Calculated properties

[SevenNet-0 (machine-learned potential)] Pd₂Co₂Ni₂SiGe₂ (space group Pm): shear modulus (VRH average) = 38.97 GPa, modulus of elasticity (Hill average) = 108.8 GPa, largest normal-mode wavenumber at the simulation cell's Brillouin-zone center = 358.8 cm⁻¹, mixing enthalpy with respect to Amm2 Pd₂Co₂Ni₂Ge₃ and Amm2 Pd₂Co₂Ni₂Si₃ = 2.861 meV/atom, Poisson's ratio (Voigt–Reuss–Hill average) = 0.396, isotropic aggregate V_P = 5.045 km/s
[HSE] Cs₃Bi₃S₃TeSe₂ (space group Cm): shear modulus (VRH average) = 17.61 GPa, modulus of elasticity (Hill average) = 43.25 GPa, mixing enthalpy with respect to R3m CsBiSTe and R3m CsBiSSe = 5.458 meV/atom, Poisson's ratio (Voigt–Reuss–Hill average) = 0.228, isotropic aggregate V_P = 2.935 km/s, polycrystalline transverse sound velocity = 1.742 km/s
[SevenNet-0 (machine-learned potential)] CoNi₁₁Zn₄C₂ (space group Fmmm): shear modulus (VRH average) = 55.64 GPa, modulus of elasticity (Hill average) = 151.8 GPa, largest normal-mode wavenumber at the simulation cell's Brillouin-zone center = 786.7 cm⁻¹, mixing enthalpy with respect to P4/mmm Ni₆Zn₂C and P4/mmm Co₆Zn₂C = 12.39 meV/atom, Poisson's ratio (Voigt–Reuss–Hill average) = 0.364, isotropic aggregate V_P = 5.606 km/s
[MACE-MPA-0 (machine-learned potential)] WRu₅Si₄ (space group P4/mmm): shear modulus (VRH average) = 131.7 GPa, modulus of elasticity (Hill average) = 346.7 GPa, single-crystal elastic constant C11 = 545.4 GPa, single-crystal elastic constant C12 = 181.1 GPa, single-crystal elastic constant C13 = 212.8 GPa, single-crystal elastic constant C33 = 520.9 GPa
[MACE-MPA-0+D3(BJ) (machine-learned potential)] LaPtSbO6 (space group P312): shear modulus (VRH average) = 46.22 GPa, modulus of elasticity (Hill average) = 124.3 GPa, single-crystal elastic constant C11 = 216.4 GPa, single-crystal elastic constant C12 = 119.4 GPa, single-crystal elastic constant C13 = 100.0 GPa, single-crystal elastic constant C33 = 157.2 GPa
[SevenNet-0 (machine-learned potential)] In2Ga2N3As (space group P3m1): shear modulus (VRH average) = 27.47 GPa, modulus of elasticity (Hill average) = 73.79 GPa, single-crystal elastic constant C11 = 110.5 GPa, single-crystal elastic constant C12 = 55.41 GPa, single-crystal elastic constant C13 = 59.56 GPa, single-crystal elastic constant C33 = 140.5 GPa
[PET-MAD-S 1.6 (machine-learned potential)] RaAg2SiSe4 (space group I222) (remark: doubtful: it relaxed to a cell whose proportions differ from the given one's by over 8%): shear modulus (VRH average) = 14.66 GPa, modulus of elasticity (Hill average) = 39.46 GPa, Poisson's ratio (Voigt–Reuss–Hill average) = 0.346, isotropic aggregate V_P = 3.249 km/s, polycrystalline transverse sound velocity = 1.576 km/s, Debye characteristic temperature from elastic data = 174.4 K
[Stillinger-Weber (force field)] Cd₄HgSeTe₄ (space group Imm2): shear modulus (VRH average) = 19.68 GPa, modulus of elasticity (Hill average) = 51.36 GPa, Poisson's ratio (Voigt–Reuss–Hill average) = 0.305, isotropic aggregate V_P = 3.337 km/s, polycrystalline transverse sound velocity = 1.767 km/s, Debye characteristic temperature from elastic data = 183.9 K
[PET-OMat-S (machine-learned potential)] CaMgAg₅ (space group I4̄m2): shear modulus (VRH average) = 17.73 GPa, modulus of elasticity (Hill average) = 48.62 GPa, single-crystal elastic constant C11 = 86.00 GPa, single-crystal elastic constant C12 = 62.67 GPa, single-crystal elastic constant C13 = 40.41 GPa, single-crystal elastic constant C33 = 105.2 GPa
[PET-OMAD-S (machine-learned potential)] LaAu₂ZnAl (space group I4̄m2): shear modulus (VRH average) = 11.62 GPa, modulus of elasticity (Hill average) = 33.43 GPa, single-crystal elastic constant C11 = 92.00 GPa, single-crystal elastic constant C12 = 88.88 GPa, single-crystal elastic constant C13 = 88.18 GPa, single-crystal elastic constant C33 = 120.5 GPa
[MACE-MPA-0 (machine-learned potential)] CuAg₅ZnO₈ (space group Immm): shear modulus (VRH average) = 17.09 GPa, modulus of elasticity (Hill average) = 48.38 GPa, largest normal-mode wavenumber at the simulation cell's Brillouin-zone center = 544.6 cm⁻¹, mixing enthalpy with respect to Fm3̄m Cu₆ZnO₈ and Fm3̄m Ag₆ZnO₈ = -6.268 meV/atom, Poisson's ratio (Voigt–Reuss–Hill average) = 0.415, isotropic aggregate V_P = 4.548 km/s
[GGA-PBEsol] MgZnAgF₅ (space group Cmc2₁): shear modulus (VRH average) = 22.34 GPa, modulus of elasticity (Hill average) = 60.87 GPa, largest normal-mode wavenumber at the simulation cell's Brillouin-zone center = 492.7 cm⁻¹, mixing enthalpy with respect to Cmcm Mg₂AgF₅ and Cmcm Zn₂AgF₅ = 0.142 meV/atom, Poisson's ratio (Voigt–Reuss–Hill average) = 0.362, isotropic aggregate V_P = 4.653 km/s